Simulation summary

triclinic IrBaO₅ in P1̄ by r2SCAN => formation energy -1.29 eV atom⁻¹
monoclinic Zr₃Sr₂O₈ in C2/m, O-site vacancy, 4i site at (0.4, 0, 0.55) by r²SCAN with HSE06 band edges (remark: further charges may be stable) => emission FWHM at room temperature for hole capture in charge state +1 0.65 eV
BaCaO2 in Pnma, N on O's site, site 4c at 0.22 0.25 0.48, in the growth that favours it most by r²SCAN with HSE06 band edges => defect formation energy E^f for a mid-gap Fermi level 1.31 eV
Ge3N4 in P31c, neutral N vacancy, site 6c at 0.0 0.68 0.04, N-rich by r2SCAN => defect formation energy 3.10 eV
rhombohedral Bi₂Se₂S in R3m, Sm-for-Bi substitution, 3a site, fractional coordinates 0, 0, 0.2, growth limit where the defect forms most readily by r²SCAN+rVV10 with HSE06 band edges => defect formation energy of the +2 charge state for EF at the valence band edge 0.88 eV, defect formation energy of the 0 charge state for EF at the valence band edge 0.40 eV
ScAlCO in P63mc, Mg on Al's site by r²SCAN with HSE06 band edges (remark: further charges may be stable) => unpaired electron count at charge 0 1, unpaired electron count at charge -1 0.00
triclinic OsY₆I₁₀(010) surface in P1̄, outermost layer I, subsurface I and YI, from the bulk band edges by r²SCAN+rVV10 => E_vac − E_VBM 4.14 eV
rhombohedral Cd₄MgS₅ in R3m, Mg-on-Cd antisite, 3a site, fractional coordinates 0, 0, 0.8, growth limit where the defect forms most readily by r²SCAN+rVV10 with HSE06 band edges => defect formation energy E^f for a mid-gap Fermi level 0.06 eV
tetragonal Au₂CaSi₂(101) surface in I4/mmm, outermost layer a half layer of Ca, subsurface Au by r2SCAN => specific surface energy 0.93 J/m2
monoclinic CrBiS₃ in P2₁/m by r²SCAN+rVV10 => net spin moment 0.60 μB/atom
BiInO3 in Pna21, Sn on Bi's site by r²SCAN with HSE06 band edges => transition level ε(1+/1-) measured from the VBM 2.38 eV, transition level ε(1+/1-) measured down from the CBM 1.80 eV
HgCd2S3 in Cmc21, (100) surface, ending in CdS over CdS, from the bulk band edges by r²SCAN+rVV10 => E_vac − E_VBM 6.16 eV